Calculated properties

Q: What does harmonic transition-state theory on r2SCAN+rVV10//rev-vdW-DF2 give for the reaction Mo(C6H6)2* → Mo(cyclo[CCHCHCHCHCH])(C6H6)* + H* on Mo(321) precovered with 10.8 O per nm² (1.67 nm² cell) (remark: the same calculation in rev-vdW-DF2 missed its lab check on clean surfaces' barriers; includes a transfer of charge that depends on the cell, and is probably overstated; an adsorbed state may be short-lived; it may split as it lands; may be too fast, as any rise to the separated fragments isn't counted)?
A: The log₁₀ of the forward rate constant k$_f$ (s⁻¹) at 200 °C is 5.9, the log₁₀ of the forward rate constant k$_f$ (s⁻¹) at 300 °C is 7.0 and the log₁₀ of the forward rate constant k$_f$ (s⁻¹) at 400 °C is 7.8.

Task: estimate the harmonic transition-state theory on rev-vdW-DF2 result for the reaction O2* → 2 O* on Ir(111) precovered with 1.9 hfac per nm² (1.61 nm² cell, hfac: hexafluoroacetylacetonate) (remark: this method missed its lab check on clean surfaces' barriers).
Answer: log₁₀ of the forward rate constant k$_f$ (s⁻¹) at 200 °C 12.6, log₁₀ of the forward rate constant k$_f$ (s⁻¹) at 300 °C 12.7, log₁₀ of the forward rate constant k$_f$ (s⁻¹) at 400 °C 12.8 and log10 k$_b$ (s⁻¹ per site, unit coverages) at 300 °C -7.2